DFT results

Ac2BiI2 [P-3m1] was studied in vdW-DF-cx, where its net magnetic moment μ equals 0.0 μB per atom.
Within r²SCAN+rVV10, Cl4NaY [P2/c] is found to have an average volume per atom of 27 Å³ per atom.
The (0001) surface of NaBi2Te4 [R-3m] was studied in r2SCAN, where its workfunction equals 5.7 eV.
Within r2SCAN, the (010) surface of PrFeSi2 [P21/m] is found to have a specific surface energy of 1.2 J/m2.
NbPt3 [Pmmn] was studied in r2SCAN, where its ΔHf equals -0.7 eV/atom.
the Pt(111) surface under +2% strain at 110 °C and 10000 Pa was studied in VASP (RPBE) (remark: counted from water less hydrogen), where its ΔE_O equals 1.14 eV.
Within r2SCAN, Ga8Rh7 [Pm-3m] is found to have a ΔHf of -0.7 eV/atom.
Within r2SCAN, TcFeAl4 [F222] is found to have an average volume per atom of 14 Å³ per atom.
The (110) surface of Au2Pb [Pbcn] was studied in r2SCAN, where its specific surface energy equals 0.6 J/m2.
ordered ThNI0.5Cl0.5 [P4mm] was studied in r2SCAN, where its net magnetic moment μ equals 0.0 μB per atom.
Within our DFT code (PBEsol), Al2O3: the α-Al2O3(0001) surface with 2 F and 2 H added, structure 6f907d is found to have a ΔE vs. initial structure of -0.32 eV.
Within r2SCAN, hydrogen in an interstitial position (H_i) in Ac2Pt [R-3m] is found to have an E_bind (single H interstitial) of 0.67 eV, a relaxation volume of one H interstitial of -5.4 Å3 and a Δμ_tot of the cell upon incorporation of a single H atom of 0.00 Bohr magnetons.
Within r²SCAN+rVV10, the Ba3NPt(10-2) surface [P21/c] is found to have a specific surface energy of 0.4 J/m2.
the BeIr2(101) surface [I4/mmm] was studied in PBE, where its specific surface energy equals 2.3 J/m2.
CaCsF7Hf [Imma] was studied in r2SCAN, where its ΔHf equals -3.9 eV/atom.
Ba4ClNTe2 [P4mm] was studied in r²SCAN+rVV10, where its net magnetic moment μ equals 0.0 μB per atom.
Within our DFT code (r²SCAN), ZnTe with a CdTe content of 35% and arsenic doping of 10^17 cm⁻³, for a growth temperature of 900 °C and an anion share of 0 is found to have a log10 of the free hole concentration p in cm⁻³ of 17.44, a base-10 logarithm of the equilibrium solubility in cm⁻³ of 20.10 and a supersaturation expressed as a chemical potential difference of -1.32 eV.
Within r2SCAN, ZrO2: monoclinic ZrO2 with 1 N and 3 H added, and 2 O removed, in charge state +2, structure 83e433 is found to have a ΔE vs. initial structure of -0.65 eV.
Within PBE, the La(20-21) surface [P6/mmm] is found to have a specific surface energy of 0.8 J/m2.
MoC on 2.2 nm HfO2 and 1 nm SiO2, cap plane with 2 Sc, contact plane with 3 Ta and 1 Ti was studied in PBE, where its interface separation work (W_sep) equals 5.42 J/m2.
the CsGePt2(0001) surface [R-3m] was studied in PBE, where its specific surface energy equals 0.3 J/m2.
Within r²SCAN+rVV10, the Cl2NbS2(001) surface [P-1] is found to have an ionization potential (semilocal DFT) of 5.78 eV and a semi-local DFT electron affinity (EA) of 4.03 eV.
Fe Σ3(112) GB + 2 B was studied in spin-polarised PBE, where its grain boundary energy (GBE) equals -1.25 J/m2, its solute segregation energy equals -1.06 eV per solute, its segregation energy E_seg of the most weakly bound solute atom equals -1.36 eV and its grain boundary excess volume per unit area equals 0.600 Å.
Within r2SCAN, the Si2Ta(101) surface [I4/mmm] (remark: on (101), nearest to Ta) is found to have a r2SCAN activation energy for H2 dissociation from the gas phase of 0.08 eV, a r²SCAN barrier height ΔE‡ for dissociating adsorbed H2 of 0.07 eV and an ETS for H2 dissociation in r2SCAN of -0.39 eV.
hBN with C on B(0,0) B(1,-1) B(1,1) N(-1,-1) N(0,0) N(1,0) was studied in ΔSCF with r²SCAN, where its triplet excitation energy equals 1.21 eV.
Within r2SCAN, CaGe2Rh2 [I4/mmm] is found to have a net magnetic moment μ of 0.0 μB per atom.
Within r2SCAN, the half-Heusler BiMgNi(111) surface [F-43m] (no spin) is found to have a specific surface energy of 0.9 J/m2.
Within PBE, the HfN electrode on 2.4-nm-thick HfO2 and 0.5-nm-thick SiO2 with a capping plane containing 1 Al and an oxygen plane containing 2 C and 1 N is found to have an interface separation work (W_sep) of 7.84 J/m2.
Within r2SCAN, RhTe [P63/mmc] is found to have a ΔHf of -0.3 eV/atom.
Within r2SCAN, Mo3O2S7 [Amm2] is found to have a clamped-ion permittivity ε∞ computed with the r2SCAN functional of 7.86.
Within r2SCAN, the (201) surface of LaCuC [C2/m] is found to have a specific surface energy of 0.9 J/m2.
HfO2: monoclinic HfO2 with 2 Ta added, and 2 Hf and 1 O removed, in charge state +2, structure a852cc was studied in our DFT code (PBEsol), where its ΔE vs. initial structure equals -0.60 eV.